DFT results

Task: estimate the CCSD(T) with measured sublimation enthalpies result for the reaction MoO2Br2(g) + 4 BH3(g) → Mo(s) + 2 BH2Br(g) + 2 BH2OH(g) + H2(g).
Answer: reaction enthalpy ΔH at T = 298 K -4.85 eV

Q: What does CCSD(T) with measured sublimation enthalpies and rev-vdW-DF2's formation energy of the solid give for the reaction 3 RhCl(PF3)2(g) + 11 SiH3Cl(g) → Rh3Si4(s) + 6 PF3(g) + 7 SiCl2(g) + 33/2 H2(g)?
A: The reaction enthalpy ΔH at T = 298 K is 1.12 eV.

Q: What does ωB97M-V with measured sublimation enthalpies and rev-vdW-DF2's formation energy of the solid give for the net deposition reaction TiBr₄ (g) + 7⁄6 Al(CH₃)₃ (g) -> TiAl (s) + 1⁄6 AlBr₃ (g) + 7⁄2 CH₃Br (g) (remark: this method missed its lab check)?
A: The reaction enthalpy ΔH at T = 298 K is 3.13 eV.

Q: What does CCSD(T) with measured sublimation enthalpies give for IrH(PF₃)₄(g) + 9/2 N₂O(g) → Ir(s) + 4 POF₃(g) + 9/2 N₂(g) + 1/2 H₂O(g)?
A: The reaction enthalpy ΔH at T = 298 K is -15.17 eV.

Q: What does CCSD(T) with measured sublimation enthalpies and rev-vdW-DF2's formation energy of the solid give for the reaction Ir(acac)(CO)2(g) + Al(CH3)3(g) → IrAl(s) + CH3C(O)CHCCH2(g) + 2/3 CH3CCH(g) + 3 CO(g) + 11/3 H2(g) (acac: acetylacetonate)?
A: The reaction enthalpy ΔH at T = 298 K is 3.87 eV.

Task: estimate the ωB97M-V with measured sublimation enthalpies result for the reaction 1/2 [NiCl2]2(g) + 1/2 SiH2Cl2(g) → Ni(s) + 1/2 SiCl4(g) + HCl(g) (remark: this method missed its lab check).
Answer: reaction enthalpy ΔH at T = 298 K -1.38 eV

Q: What does ωB97M(2) with measured sublimation enthalpies give for the reaction Rh(C2H4)2Cp(g) + 49/2 H2O2(g) → Rh(s) + 9 CO2(g) + 31 H2O(g) (remark: the same calculation in ωB97M-V missed its lab check)?
A: The reaction enthalpy ΔH at T = 298 K is -82.17 eV.

Q: What does CCSD(T) with measured sublimation enthalpies and rev-vdW-DF2's formation energy of the solid give for the reaction Ru(C6H6)(chd)(g) + 6 Al(C2H5)3(g) → RuAl6(s) + 2 C6H6(g) + 17/2 C2H4(g) + 19/2 C2H6(g) + 1/2 H2(g) (chd: 1,3-cyclohexadiene)?
A: The reaction enthalpy ΔH at T = 298 K is -2.97 eV.

Q: What does ωB97M(2) with measured sublimation enthalpies and rev-vdW-DF2's formation energy of the solid give for the heterogeneous reaction TiBr₄(gas) + 2 SiCl₄(gas) + 6 H₂(gas) → TiSi₂(solid) + 4 HBr(gas) + 8 HCl(gas) (remark: the same calculation in ωB97M-V missed its lab check)?
A: The reaction enthalpy ΔH at T = 298 K is 8.59 eV.

Task: estimate the ωB97M(2) with measured sublimation enthalpies and rev-vdW-DF2's formation energy of the solid result for the reaction Pt(CH3)2(cod)(g) + SiH3N(CH3)2(g) → PtSi(s) + CH3NCH2(g) + 5 C2H2(g) + 6 H2(g) (cod: 1,5-cyclooctadiene) (remark: the same calculation in ωB97M-V missed its lab check).
Answer: reaction enthalpy ΔH at T = 298 K 10.97 eV

Task: estimate the CCSD(T) with measured sublimation enthalpies result for the reaction Ru(CH3)Cp(CO)2(g) + 14 H2O(g) → Ru(s) + 8 CO2(g) + 18 H2(g).
Answer: reaction enthalpy ΔH at T = 298 K 5.04 eV

Q: What does CCSD(T) with measured sublimation enthalpies and rev-vdW-DF2's formation energy of the solid give for the reaction RhH(PF3)4(g) + 2 Al(CH3)2Cl(g) → RhAl(s) + Al(CH3)Cl2(g) + 4 PF3(g) + 2 CH3(g) + CH4(g)?
A: The reaction enthalpy ΔH at T = 298 K is 2.72 eV.

Q: What does CCSD(T) with measured sublimation enthalpies and rev-vdW-DF2's formation energy of the solid give for the reaction Ti(N(CH3)2)3Cp(g) + 2 [AlCl3]2(g) + 13/2 H2(g) → Al3Ti(s) + AlHCl2(g) + 3 CH3NCH2(g) + 5/2 C2H4(g) + 10 HCl(g)?
A: The reaction enthalpy ΔH at T = 298 K is 17.30 eV.

Q: What does ωB97M-V with measured sublimation enthalpies and rev-vdW-DF2's formation energy of the solid give for the reaction Ni(CH2CHCH2)Cp(g) + SiH2I2(g) → NiSi(s) + 8/5 CpH(g) + 1/5 H2(g) + 2 HI(g) (remark: this method missed its lab check)?
A: The reaction enthalpy ΔH at T = 298 K is -0.80 eV.

Q: What does ωB97M-V with measured sublimation enthalpies and rev-vdW-DF2's formation energy of the solid give for the reaction 3 MoBr4(g) + 7 SiHCl3(g) + H2(g) → Mo3Si(s) + 6 SiBr2Cl2(g) + 9 HCl(g) (remark: this method missed its lab check)?
A: The reaction enthalpy ΔH at T = 298 K is -3.70 eV.

Task: estimate the ωB97M(2) with measured sublimation enthalpies and rev-vdW-DF2's formation energy of the solid result for the reaction 2 [IrCl3]2(g) + 18 SiH2I2(g) → Ir4Si5(s) + 9 SiI4(g) + 4 SiHCl3(g) + 16 H2(g) (remark: the same calculation in ωB97M-V missed its lab check).
Answer: reaction enthalpy ΔH at T = 298 K -23.82 eV

Q: What does ωB97M-V with measured sublimation enthalpies and rev-vdW-DF2's formation energy of the solid give for the reaction 2 Ni(Me-amd)2(g) + SiH4(g) → Ni2Si(s) + 4 CH3CHNCH3(g) + 4 HCN(g) + 4 H2(g) (Me-amd: N,N'-dimethylacetamidinate) (remark: this method missed its lab check)?
A: The reaction enthalpy ΔH at T = 298 K is 2.00 eV.

Task: estimate the ωB97M(2) with measured sublimation enthalpies and rev-vdW-DF2's formation energy of the solid result for the reaction Mo((CH3)3CN)2(N(CH3)2)2(g) + 2 SiCl4(g) + 5 H2(g) → MoSi2(s) + 2 CH3C(CH2)CH3(g) + 2 CH3NCH2(g) + 8 HCl(g) + 2 NH3(g) (remark: the same calculation in ωB97M-V missed its lab check).
Answer: reaction enthalpy ΔH at T = 298 K 6.05 eV

Q: What does ωB97M(2) with measured sublimation enthalpies and rev-vdW-DF2's formation energy of the solid give for the reaction NiCp2(g) + 3 SiH2I2(g) → NiSi2(s) + SiI2(g) + 5 C2H2(g) + 2 H2(g) + 2 HI(g) + 2 I(g) (remark: the same calculation in ωB97M-V missed its lab check)?
A: The reaction enthalpy ΔH at T = 298 K is 14.41 eV.

Q: What does CCSD(T) with measured sublimation enthalpies and rev-vdW-DF2's formation energy of the solid give for the reaction Ru(dmbd)(CO)3(g) + 2 [Al(CH3)2Cl]2(g) → RuAl2(s) + 2 Al(CH3)Cl2(g) + dmbd(g) + 3 CO(g) + 6 CH3(g) (dmbd: 2,3-dimethylbutadiene)?
A: The reaction enthalpy ΔH at T = 298 K is 12.94 eV.

Task: estimate the ωB97M-V with measured sublimation enthalpies and rev-vdW-DF2's formation energy of the solid result for the reaction Ru(EtCp)2(g) + SiHCl3(g) → RuSi(s) + 2 cyclo[C(CHCH3)CHCHCHCH](g) + 3 HCl(g) (remark: this method missed its lab check).
Answer: reaction enthalpy ΔH at T = 298 K 3.62 eV